Calculated properties

transition-state theory on r2SCAN+rVV10 gives the reaction [C2H3O2]* + MoO2Cl2 → Cl* + [C2H3O2]MoO2Cl* at a full inhibitor layer of acetic acid (bound by AcOH → C2H3O2* + ½ H2; 7.6 per nm²) on bare Ru(0001) (1.57 nm² cell, gas at 10 Pa) (remark: not checked against measurements; a lower path may exist; an unconfirmed saddle; the adsorbed precursor is ionized, so this holds only at about one per cell; with estimated vibrations) a log₁₀ of the Arrhenius prefactor for the surface reaction starting from the adsorbed state, in s⁻¹, at 400 °C of 12.3 and a log10 of the rate constant from the adsorbed state in s⁻¹ at 400 °C of 0.6. transition-state theory on r2SCAN+rVV10 predicts that the reaction O-H* + Ru(dmbd)(CO)3 → O-Ru(CO)3(dmbd·H)* (Ru(dmbd)(CO)3 = tricarbonyl(2,3-dimethylbutadiene)ruthenium) at a full inhibitor layer of bis(dimethylamino)dimethylsilane (bound by SiMe2(NMe2)2 + H* → SiC4H12N* + C2H7N; 0.7 per nm²) on methylated amorphous SiO2 with 2.8 Si-CH3/nm² and 1.4 OH/nm² (model of SiOCH) (supercell area 1.45 nm², p_gas = 10 Pa) (remark: not checked against measurements; one patch of a glass that a learned potential made; the slab may have a lower form; with estimated vibrations) has a log₁₀ of the Arrhenius prefactor for the surface reaction starting from the adsorbed state, in s⁻¹, at 250 °C of 11.9 and a log10 of the rate constant from the adsorbed state in s⁻¹ at 250 °C of -18.3.